First-principles data

At the DFT-r2SCAN level, a KMg2S4Sc(0001) slab in P-3m1 shows a surface energy of 0.62 J/m². According to DFT-HSE06, Hg2Ga4GeSiP8 in Pm (temperature: 300, grain: 50) has a lattice thermal conductivity in its best direction at 300 K by the Boltzmann equation in HSE06 of 14.15 W/(m K), a mean lattice thermal conductivity with one isotope of each element at 300 K by the Boltzmann equation in HSE06 of 12.96 W/(m K), a share of the heat-carrying phonons' scattering that is by four-phonon collisions at 300 K by the Boltzmann equation in HSE06 of 9.8 %, a free path beyond which half of the heat is carried at 300 K by the Boltzmann equation in HSE06 of 598.2 nm, a lattice thermal conductivity along a at 300 K by the Boltzmann equation in HSE06 of 12.70 W/(m K) and a lattice thermal conductivity along b at 300 K by the Boltzmann equation in HSE06 of 14.15 W/(m K). According to Meep, on r2SCAN with the gap of HSE06, half-Heusler GeIrTa has a wire-grid extinction ratio at 365 nm of 55.4 dB and a wire-grid transmittance at 365 nm of 46 %. According to Boltzmann equation in the hybrid HSE06, TlPbCuSiO4 in P-1 (remark: relaxed again to a volume 9% larger than its try's) has a share of the lattice thermal conductivity that is tunnelling between modes in HSE06 at 300 K of 58 %, a ratio of the best direction's lattice thermal conductivity to the worst's at 300 K by the Boltzmann equation in HSE06 of 1.68, a lattice thermal conductivity in its worst direction at 300 K by the Boltzmann equation in HSE06 of 0.32 W/(m K), a mean width of the phonons, as a share of their frequency, in HSE06 at 300 K of 7.8 % and a mean lattice thermal conductivity at 300 K by the Boltzmann equation in HSE06 of 0.43 W/(m K).